Simulation summary

With r2SCAN, we obtain for O3ScY (space group R3c) a formation energy of -3.88 eV/atom.

Calculations on LiAlO2 (space group P41212) with optB88-vdW yield a calculated minimum direct energy gap of 4.811 eV.

With PBEsol, we obtain for Hf2MoSi8W (space group Cmm2) an atomic volume of 14.5 Å^3/atom.

Calculations on Hf2N3Ti (space group I4/mmm) with WC yield a calculated band gap Eg of 0.00 eV.

With PBE, we obtain for AlInP2 (space group P-4m2) (+0.5% biaxial strain in the (001) plane) a lattice parameter along the a axis of 4.064 Å, a c of 5.701 Å, a density of 3.593 g cm⁻³, an average nearest-neighbor distance ⟨dNN⟩ of 2.446 Å, a shortest P–neighbor distance in the first coordination shell of 2.408 Å and a longest P–neighbour distance in the first coordination sphere of 2.560 Å.

With PBE+D3(BJ), we obtain for MoS3TeW (space group P3m1) (-1.5% biaxial strain in the (0001) plane) an out-of-plane strain normal to (0001) of 0.526 %.

Calculations on Ba3Pb2 (space group P4_32_12) with SevenNet-l3i5 (machine-learned potential) yield a formation energy of -0.57 eV/atom.

Calculations on a two-dimensional (2D) nanosheet of GeSb4SnTe8 with PBEsol yield an average electron effective mass of 0.10 m₀.